Computed values

compound; symmetry; system; theory; remark; result
Σ7 (321) symmetric tilt boundary about [-111] in CsCl-type RuAl with sulfur in place of ruthenium; -; areal solute density 1.0 atoms/nm²; DFT (r2SCAN); -; "shortest S-Ru distance 2.32 Å; shortest S-Al distance 2.43 Å; Bader charge of the S solute -1.27 e; expansion normal to the boundary, relative to the clean one 0.08 Å"
Zr2Cd; I4/mmm; -; PBEsol + Boltzmann transport with electron-phonon scattering; the same calculation in r2SCAN missed its lab check; "phonon-limited resistivity at 295 K (along a) 26.8 μΩ cm; phonon-limited resistivity at 295 K (along c) 29.4 μΩ cm; phonon-limited resistivity at 295 K (from the conductivity's mean over directions) 27.6 μΩ cm; electron mean free path at 295 K, as ρλ over the phonon-limited resistivity 4.69 nm"
O vacancy near the interface in HfO2/SiO2/Si(110); -; 1.9 Å into the amorphous SiO2 from interface 1, the upper (110) face of Si against SiO2, total charge 0, reaction: Si-Si + H2 → Si-H + H-Si; r2SCAN + harmonic transition-state theory; "one path at one site in one model; only H's modes are counted; no tunnelling; not checked against measurements"; "kinetic isotope effect on the forward rate, hydrogen over deuterium (at 125 °C) 2.9; kinetic isotope effect on the forward rate, hydrogen over deuterium (at 400 °C) 2.3; kinetic isotope effect on the reverse rate, hydrogen over deuterium (at 125 °C) 3.5; kinetic isotope effect on the reverse rate, hydrogen over deuterium (at 400 °C) 2.2"
EtI adsorbed on dried amorphous SiO2, with strained, exposed Si and 1.4 free OH per nm²; -; associative (non-dissociative) adsorption at 0.69 nm⁻²; HSE06-D3//r2SCAN+rVV10; "the same calculation in r2SCAN+rVV10 missed its lab check; one small patch, and a learned potential made the glass; the surface is metastable, as it has a lower form"; adsorption energy (negative if bound) -0.75 eV
(100) surface of Si0.5Ge0.5 in the 2×1 reconstruction with one H at each end of every dimer; -; etch step (*Si)2(*SiH)Ge(OH) + H2O(g) + H2O(g) → (*Si)(*SiH)Ge(OH)2 + *SiH + H2O(g) (H2O breaking the Ge-Si back bond, with a second H2O as the proton's relay), at the Ge atom initially bonded to one O (1.81 Å) and three Si (2.40, 2.41, 2.46 Å), 2.41 Å bond cleaved, 1.22 nm² surface cell; r2SCAN+rVV10; "not checked against measurements; one random arrangement of the alloy"; "co-adsorption energy of both molecules before reaction (negative if bound) -1.03 eV; reaction energy (from the separated reactants to the separated products) 0.27 eV; reaction energy (from the separated reactants to the adsorbed products, before desorption) -0.23 eV; desorption energy of the gaseous product 0.51 eV"
reaction Zr(CH3NCH2)(N(CH3)2)2(Cp)* → Zr(N(CH3)2)2(Cp)* + CH3NCH2* on Si-terminated ZrSi2(021) (axes c < a < b); -; -; harmonic transition-state theory on rev-vdW-DF2; this method missed its lab check on barriers; "log10 of the forward rate constant in s⁻¹ (200 °C) 1.3; log10 of the forward rate constant in s⁻¹ (300 °C) 3.4; log10 of the forward rate constant in s⁻¹ (400 °C) 4.8; log10 of the backward rate constant in s⁻¹ (300 °C, per site at unit coverages) -2.6"
polar orthorhombic (Pca21) Hf0.5Zr0.5O2 with Fe on 12.5% of the cation sites and compensating vacancies on 3.12% of the O sites; -; stress-free, one quasi-random Hf14Zr14Fe4O62 cell, uniform polarization reversal through the tetragonal structure; HSE06 on r2SCAN+rVV10 geometries; not checked against measurements; switching barrier 73.0 meV per formula unit
bare monoclinic ZrO2(-111); -; top Zr atom (originally bonded to 6 O) carrying 1 HCOO (the surface has 1 H on its O atoms), 1.33 nm² cell; r2SCAN+rVV10; -; "Bader charge of the Zr atom 2.72 e; total Bader charge of the ligands -0.75 e; outward displacement of the Zr atom 0.05 Å; length of the Zr atom's shortest bond to the surface 2.09 Å; number of the Zr atom's remaining bonds to the surface 6"
gas-phase reaction CH2CHCHCCH2 → CH2CHCHCCH + H; -; -; RPBE//PBE0-D3(BJ); -; reaction enthalpy at 298 K 331.4 kJ/mol
nickel disilicide; No. 225; off-center O on the Si site; DFT (PBEsol); "not checked against measurements; the real crystal may never be dilute in its defects"; "formation energy relative to that of O's most stable site (extreme Ni-rich limit, where a native defect costs no energy) 0.18 eV; formation energy relative to that of O's most stable site (extreme Si-rich limit, where a native defect costs no energy) 1.91 eV; formation energy relative to that of O's most stable site (chemical potentials midway between their two extremes) 0.85 eV"
Mg solute at the Σ3 (112)[1-10] STGB in fcc Al; -; A = 0.78 nm² per solute; DFT (r2SCAN); only its sign was checked against measurements; "Rice-Wang change in the work of separation per solute atom (negative if embrittling) (solute left where the cleavage finds it) 0.01 eV; change in the work of separation per area (solute left where the cleavage finds it) 0.00 J/m²"
otherwise H-covered Si(001)-2×1, with its top layer of Ge; -; band of the wag of BH2 bonded to two Ge (one mode per cell) at the reacting site after the step B2H6(g) → BH3* + BH3(g) (at the two atoms of one dimer (bare Ge and bare Ge)), 2.4 nm² cell; rev-vdW-DF2; the product may have lower forms; harmonic wavenumber 709 cm-1
aqueous cleavage of the Si-N bond of Si(NH2)2F-NHSiH3 (a cluster model of silicon nitride) by water (helped by NH4⁺); -; plus 3 explicit H2O, etchant conc. 1 M, proceeding associatively; PBE0-D3(BJ)/SMD//B3LYP-D4; "this method missed its lab check; the change with temperature is unreliable; ωB97M-V's Si-N barriers are far below those from measured etch rates"; log10 of the Eyring rate per bond in s⁻¹ (80 °C, 1 mol/L of etchant) 5.1
amorphous In-Ga-Zn oxide (In:Ga:Zn = 1:4:1); -; "O atom (bonded to 2 In and 1 Ga; 3.01 Å from the defect) at an O vacancy (charge 0; the missing O was bonded to 1 In and 2 Ga; nearest metals Ga at 1.6 Å, Ga at 1.7 Å, In at 2.0 Å, Ga at 3.0 Å and Ga at 3.3 Å)"; LAK on r2SCAN geometries; "such values missed their lab check; a learned potential made the glass"; quadrupole coupling C_Q of ¹⁷O 3.97 MHz
O_3≡Si• defect near the interface of SiO2 on the polar faces of 4H-SiC; -; 4.6 Å into the amorphous SiO2 from interface 1, the Si face, (0001), of 4H-SiC against SiO2, total charge 0, reaction: Si• + H2O → Si-OH + H; HISS; "one path at one site in one model; not checked against measurements"; reaction energy (final less initial state) -0.60 eV
a-HfO2 on a-SiO2; -; "Si atom (bonded to 3 O at 1.60 to 1.65 Å and 1 Si at 2.58 Å; 1.4 Å from the defect's centre; 3.3 Å into the amorphous SiO2 from the interface) at an O vacancy (charge 0; 3.1 Å into the amorphous SiO2 from the interface) in a stack"; HSE06 ΔSCF; "atoms' shifts narrowly missed their lab check; one small model of the interface; the frozen core made Si's shifts 12% too large in test molecules"; core-level Si 2p binding-energy shift (relative to the mean line inside the amorphous SiO2 without the defect) -0.37 eV
BuNH2 adsorbed on bare Ru(0001); -; associative (non-dissociative) adsorption at 0.99 nm⁻²; rev-vdW-DF2; -; shortest bond from adsorbate N to surface Ru 2.21 Å
a-InGaZnO (In:Ga:Zn = 2:1:3); -; O atom (bonded to 2 In, 1 Ga and 1 Zn at 1.89 to 2.36 Å), defect-free, melt-quenched sample 2; LAK on r2SCAN geometries; "such values missed their lab check; a learned potential made the glass"; quadrupole coupling C_Q of ¹⁷O 2.60 MHz
SrHfO3 ilmenite; -; stress σ = 0; r2SCAN+rVV10; "not checked against measurements; the ilmenite-type cell's phonons weren't tested"; energy relative to the perovskite phase 492.9 meV per formula unit
gas-phase oxidative addition Ir(EtCp) + H2O → IrH(EtCp)(OH); -; -; transition-state theory with Eckart tunneling on PW6B95-D3(BJ)//ωB97X-D3(BJ); "the same calculation in ωB97M-V missed its lab check on rates; needs a change of spin, so may be far slower; overstated, as the saddle lies below the reactants; may be far slower at low pressure; strong spin-orbit coupling is left out"; "log10 of the rate constant in cm³ molecule⁻¹ s⁻¹ (100 °C, singlet path, high-pressure limit) -9.3; log10 of the rate constant in cm³ molecule⁻¹ s⁻¹ (200 °C, singlet path, high-pressure limit) -9.3; log10 of the rate constant in cm³ molecule⁻¹ s⁻¹ (300 °C, singlet path, high-pressure limit) -9.5; log10 of the rate constant in cm³ molecule⁻¹ s⁻¹ (400 °C, singlet path, high-pressure limit) -10.0"
atomic Cl on O-precovered Mo(110) (5.3 O/nm²); -; surface cell area 1.12 nm²; RPBE//rev-vdW-DF2; the same calculation in rev-vdW-DF2 missed its lab check on clean surfaces; "adsorption energy (negative if bound) -3.53 eV; change in adsorption energy from the clean surface (positive if weaker) 0.30 eV"
organosilicate glass (SiCOH) with CH2 as a quarter of its bridges (modelled as Si32C16O48H32); -; reaction Si-O + NH3 → Si-NH2 + H-O of one molecule with one Si-O bond, at one 1.62 Å bond picked as typical, with the attacked Si bonded to 4 O, and the leaving O to 2 Si at an angle of 144° to the bond; rev-vdW-DF2 on r2SCAN+rVV10 geometries; "not checked against measurements; the glass is a bond-switching model"; energy of the molecule beside the bond before it reacts (relative to the free gas and the empty glass) -0.05 eV
hydrogenated amorphous carbon (a-C:H) with 36% H (modelled as C96H54); -; reaction C=C + HF → C(F)-CH of one molecule with one C=C bond, mean over 3 typical bonds; r2SCAN+rVV10; "barely checked against measurements; the glass is a bond-switching model; probably about 0.2 eV too low, to judge by coupled cluster on molecules"; "transition-state energy (relative to the free gas and the empty glass) 1.74 eV; activation barrier (from the molecule's lowest state beside the bond) 1.74 eV"
zinc-blende carborundum; -; Al_Si center, [defect] = 1×10²⁰ cm⁻³, q = -1, ignoring scattering from mobile carriers; PBEsol (partly with r2SCAN force constants) + T-matrix and Boltzmann transport; "the same calculation in r2SCAN missed its lab check on dopants that give free carriers; the defect's scattering is probably a little low"; "lattice thermal conductivity at 300 K (free paths limited by boundaries to 20 nm) 35.6 W/(m K); lattice thermal conductivity at 300 K (free paths limited by boundaries to 100 nm) 100 W/(m K); lattice thermal conductivity at 300 K (free paths limited by boundaries to 1000 nm) 230 W/(m K)"
dissociative electron ionisation of an isolated ZrH3 molecule giving neutral ZrH2, H⁺ and 2 outgoing electrons; -; -; r2SCAN-D4//ωB97X-D3(BJ); not checked against measurements; thermochemical threshold energy at 0 K 16.58 eV
amorphous gallium-zinc oxide (2:1 Ga:Zn); -; "Ga atom (neighbours O at 1.80, 1.81, 1.83 and 1.89 Å; nearest metal Zn at 3.00 Å; 4.66 Å from the defect) at an O vacancy holding one H (charge 0; as H on metal; the missing O was bonded to 3 Ga; nearest metals Ga at 1.6 Å, Ga at 2.1 Å, Ga at 2.1 Å, Zn at 3.4 Å and Ga at 3.5 Å)"; DFT (r2SCAN); "a learned potential made the glass; this form is never the stable one in HSE06"; "net s spin on the atom (in its PAW sphere) 0.003 electrons; net p spin on the atom (in its PAW sphere) 0.005 electrons; net d spin on the atom (in its PAW sphere) 0.001 electrons"
3-atom Cu nanocluster on β-Si3N4(10-10) whose surface holds 4.5 NH2 and 4.5 NH per nm²; -; most stable configuration found, no reaction with the surface; r2SCAN+rVV10; this method missed its lab check; "energy per atom relative to the bulk metal 1.83 eV; binding energy per atom against free atoms (positive if bound) 2.31 eV"
amorphous Al2O3 with a surface OH density of 7.2 nm⁻²; -; O atom (bonded to C, and to Al of the surface) of intact adsorbed HCOOH, adsorbate coverage of 0.90 per nm²; PBEsol ΔSCF on r2SCAN+rVV10 geometries; "not checked against measurements; one small patch, and a learned potential made the glass; the surface is metastable, as it has a lower form; at best metastable, as a reacted form is lower"; core-level O 1s binding-energy shift (relative to O bonded to C in gaseous HCOOH) -0.11 eV
Al2O3 on Al0.25Ga0.75N(0001); -; "N atom (bonded to 4 Ga at 1.95 to 1.96 Å; 6.1 Å into the Al0.25Ga0.75N from the interface at the N face (000-1) of Al0.25Ga0.75N) in a stack"; PBEsol ΔSCF on HSE06 geometries; "atoms' shifts narrowly missed their lab check; one small model of the interface; the glass has partly ordered"; "core-level N 1s binding-energy shift (relative to the mean line inside the Al0.25Ga0.75N) 0.09 eV; initial-state part of the N 1s shift (relative to the mean line inside the Al0.25Ga0.75N) 0.20 eV; final-state (screening) part of the N 1s shift (relative to the mean line inside the Al0.25Ga0.75N) -0.11 eV"
attack of an F⁻ ion on Ge(GeH3)(OH)2–H (a cluster mimicking germanium) with Ge–H bond cleavage under aqueous conditions; -; plus 3 explicit H2O, etchant conc. 1 M, proceeding associatively; r2SCAN-D4/SMD//B3LYP-D4; "this method missed its lab check; the change with temperature is unreliable; ωB97M-V's barriers for Ge and SiGe are far above those from measured etch rates"; log10 of the Eyring rate per bond in s⁻¹ (80 °C, 1 mol/L of etchant) -7.0
In/Nb-codoped ZrO2 in the antipolar Pbca phase, 6.25 cation% In and 6.25 cation% Nb; -; zero stress, one Zr28In2Nb2O64 special quasirandom structure (SQS); DFT (LDA); not checked against measurements; energy relative to the polar Pca21 phase -11.2 meV per formula unit
gas-phase dissociative ionization e⁻ + AsH2Et → AsHEt + H⁺ + 2 e⁻; -; -; r2SCAN-D4//ωB97X-D3(BJ); not checked against measurements; thermochemical threshold energy at 0 K 16.64 eV